DFT results

reaction MoCp2Cl2* + O* → Mo(cyclo[CCHCHCHCH])CpCl2* + OH* on Mo(110); optB88-vdW//rev-vdW-DF2 (remark: this method puts whole depositions too far uphill); reaction energy (each species adsorbed separately): -2.60 eV
polar o-phase (Pca21) Hf₀.₅Zr₀.₅O₂ (011) film with 4 layers of metal ions and vacuum on both sides, polar axis c, Hf and Zr in alternate planes, bare; LDA on r²SCAN+rVV10 geometries (remark: not checked against measurements; it may have no barrier to the lower form; only metastable); vacuum level at the polarization's positive face minus that at its negative face: -0.45 eV
LiRhGa2 (space group Fm-3m); r²SCAN + SOC (remark: not checked against measurements); ballistic conductance per area (across the (001) plane): 0.921 ×10¹⁵ S/m²; ballistic conductance per area (across the (110) plane): 0.884 ×10¹⁵ S/m²; ballistic conductance per area (across the (111) plane): 0.918 ×10¹⁵ S/m²; ballistic conductance per area (mean over all planes): 0.907 ×10¹⁵ S/m²
amorphous In-Ga-Zn oxide (In:Ga:Zn = 3:1:1), In atom (bonded to 5 O at 2.10 to 2.24 Å), defect-free, quenched sample 4; HSE06 on r²SCAN geometries (remark: such values missed their lab check, which had only other elements; a learned potential made the glass); quadrupole coupling C_Q of ¹¹⁵In: 177 MHz